Within r2SCAN+rVV10, a free-standing (010) film of 2 cation layers cut from polar orthorhombic (Pca21) HfO2 (polar axis c, in-plane lattice relaxed, with areas as cut, bare) (remark: not checked against measurements; the film left that phase as it relaxed, and what it became depends on the search) is found to have an ECoN in cation layer 1 from the surface (mean of both sides) of 5.2.
a free-standing (-101) film of 8 cation layers cut from monoclinic (P21/c) ZrO2 (with 1 × (O replaced by NH) on each face per 35 Å² cell) was studied in r2SCAN+rVV10 (remark: not checked against measurements), where its ECoN in cation layer 1 from the surface (mean of both sides) equals 5.1, its ECoN in cation layer 2 from the surface (mean of both sides) equals 6.8, its ECoN in cation layer 3 from the surface (mean of both sides) equals 6.7 and its ECoN in cation layer 4 from the surface (mean of both sides) equals 6.8.
an isolated slab with 5 metal-atom layers built from bulk P42/nmc Hf$_{0.5}$Zr$_{0.5}$O$_2$ in the (100) orientation (3.6 x 3.6 x 5.2 Å reference cell for hkl, interleaved Hf and Zr planes, uncovered surfaces) was studied in r2SCAN+rVV10 (remark: not checked against measurements), where its ECoN in cation layer 1 from the surface (mean of both sides) equals 5.7, its ECoN in cation layer 2 from the surface (mean of both sides) equals 7.1 and its ECoN in cation layer 3 from the surface (mean of both sides) equals 6.2.